Calculated properties

amorphous SiO2 terminated with free OH groups at 1.4 per nm², etch step (*O)2SiF2 + HF(g) → (*O)SiF3 + *OH (HF breaking the Si-O back bond; once the site has reacted with 1 HF), cleavage of the 1.59 Å bond of the Si initially coordinated by F at 1.58 and 1.58 Å and O at 1.59 and 1.61 Å, cell area 1.45 nm² by r2SCAN+rVV10 (remark: one patch of a glass that a learned potential made; one site of one small amorphous model; other bonds change too; the product has a lower form; the surface is metastable, as it has a lower form) => length of the new Si-F bond in the product 1.56 Å, length of the new O-H bond in the product 0.96 Å